First-principles data

Task: estimate the PBEsol ΔSCF on r2SCAN+rVV10 geometries result for a C atom (in C5H10O2; bonded to 4 C) of reacted tBuCOOH (turned into C6H13O2 (with CH3 from the slab, on Si)) on low-cristobalite SiO2 (101) facet carrying trimethylsilyloxy groups at 2.4/nm² and OH at 2.4/nm² (coverage = 0.61/nm2) (remark: not checked against measurements; one of several forms of this termination; other products may be lower).
Answer: core-level C 1s binding-energy shift (relative to C bonded to 4 C in gaseous tBuCOOH) -1.12 eV

Task: estimate the r2SCAN ΔSCF on r2SCAN+rVV10 geometries result for a C atom (in CH3Ga; bonded to 3 H and Ga) of reacted GaMe3 (split into CH3Ga (on Mo) and 2 × CH3 (on Mo)) on bare Mo(110) (coverage 0.89 per nm²) (remark: not checked against measurements; other products may be lower).
Answer: shift in carbon 1s binding energy from that of carbon bonded to 3 H and Ga in trimethylgallium vapour, on adding the work function of the surface without the adsorbate -1.35 eV, initial-state part of the C 1s shift (relative to C bonded to 3 H and Ga in gaseous GaMe3, after adding the adsorbate-free surface's work function) 0.88 eV and final-state (screening) part of the C 1s shift (relative to C bonded to 3 H and Ga in gaseous GaMe3, after adding the adsorbate-free surface's work function) -2.23 eV

Task: estimate the HSE06 ΔSCF on r2SCAN+rVV10 geometries result for a C atom (in C3H7Cl2Si; bonded to 3 H and C) of the adsorbed product of the step O-H* + Si(nPr)Cl3 → O-Si(nPr)Cl2* + HCl on OH-terminated m-HfO2(-111) (terminal OH: 2.3 nm⁻², bridging OH: 2.3 nm⁻²) (coverage = 0.76/nm2) (remark: not checked against measurements; the product may have lower forms).
Answer: core-level C 1s binding-energy shift (relative to C bonded to 3 H and C in gaseous Si(nPr)Cl3) -1.33 eV

Task: estimate the PBEsol ΔSCF on r2SCAN+rVV10 geometries result for a C atom (in C2H6ClSi; bonded to 3 H and Si) of reacted SiMe2Cl2 (split into C2H6ClSi (on Ru) and Cl (on Ru)) on uncovered (0001) face of ruthenium (coverage = 0.99/nm2) (remark: not checked against measurements; other products may be lower).
Answer: core-level C 1s binding-energy shift (relative to C bonded to 3 H and Si in gaseous SiMe2Cl2, after adding the adsorbate-free surface's work function) -1.60 eV